r2SCAN gives orthorhombic Co4NiRh (Amm2) a maximum local magnetic moment of 2.00 μB, a saturation magnetic polarisation Js of 1.52 T, an absolute spin polarisation at the Fermi level of 70 % and an energy change from FM to the most stable non-FM ordering of 139 meV per magnetic atom.

r2SCAN gives PtF2 (Pbca) a maximum local magnetic moment of 1.24 μB, a saturation magnetic polarisation Js of 0.00 T and an energy change from FM to the most stable non-FM ordering of -130 meV per magnetic atom.

PBE predicts that KMn2Cl6 (P-31m) has a maximum local magnetic moment of 3.99 μB, a saturation magnetic polarisation Js of 0.42 T, an absolute spin polarisation at the Fermi level of 100 % and an energy change from FM to the most stable non-FM ordering of 0.0 meV per magnetic atom.

r2SCAN predicts that UAu2Bi7 (C2/m) has a maximum local magnetic moment of 2.52 μB, a saturation magnetic polarisation Js of 0.00 T, an absolute spin polarisation at the Fermi level of 0.0 % and an energy change from FM to the most stable non-FM ordering of -24 meV per magnetic atom.

r2SCAN predicts that GdCrO3 (Pnma) has a maximum local magnetic moment of 6.85 μB, a saturation magnetic polarisation Js of 0.00 T and an energy change from FM to the most stable non-FM ordering of -31 meV per magnetic atom.

r²SCAN+U gives SrMn3O4 (Pmn21) a maximum local magnetic moment of 4.00 μB, a saturation magnetic polarisation Js of 0.49 T and an energy change from FM to the most stable non-FM ordering of -95 meV per magnetic atom.

r2SCAN predicts that tetragonal Ca3La3Sb4 (P4/nmm) has a maximum local magnetic moment of 0.12 μB, a saturation magnetic polarisation Js of 0.00 T, an absolute spin polarisation at the Fermi level of 19 % and an energy change from FM to the most stable non-FM ordering of 38.1 meV per magnetic atom.

r2SCAN gives trigonal V2Re3Mn (P-3m1) a maximum local magnetic moment of 2.90 μB, a saturation magnetic polarisation Js of 0.00 T, an absolute spin polarisation at the Fermi level of 0.0 % and an energy change from FM to the most stable non-FM ordering of -19.8 meV per magnetic atom.

r²SCAN+U predicts that double perovskite La2NiPtO6 has a maximum local magnetic moment of 1.67 μB, a saturation magnetic polarisation Js of 0.00 T and an energy change from FM to the most stable non-FM ordering of -5 meV per magnetic atom.

r2SCAN gives orthorhombic CaMgCo2Ni2 (Imm2) a maximum local magnetic moment of 1.84 μB, a saturation magnetic polarisation Js of 0.53 T, an absolute spin polarisation at the Fermi level of 52 % and an energy change from FM to the most stable non-FM ordering of 60.4 meV per magnetic atom.

r²SCAN+U predicts that V2OF3 (P21) has a maximum local magnetic moment of 2.00 μB, a saturation magnetic polarisation Js of 0.83 T and an energy change from FM to the most stable non-FM ordering of 3.1 meV per magnetic atom.

r²SCAN+rVV10 gives tetragonal Ba2SrTl (I4/m) a maximum local magnetic moment of 0.15 μB, a saturation magnetic polarisation Js of 0.03 T, an absolute spin polarisation at the Fermi level of 99 % and an energy change from FM to the most stable non-FM ordering of 33 meV per magnetic atom.